When the reaction Ru(C2H4)Cp(CO)2* → RuCp(CO)2* + C2H4* on Ru(0001) is calculated with harmonic transition-state theory on r2SCAN+rVV10//rev-vdW-DF2 (remark: the same calculation in rev-vdW-DF2 missed its lab check on barriers; the barrier may be far too high, as the path may not begin at the reactant's lowest pose), the log10(k1/s⁻¹), forward step, T = 200 °C is 0.3, the log10(k1/s⁻¹), forward step, T = 300 °C is 2.4, the log10(k1/s⁻¹), forward step, T = 400 °C is 3.9 and the log10 kb (s⁻¹ per site, unit coverages) at 300 °C is 0.7.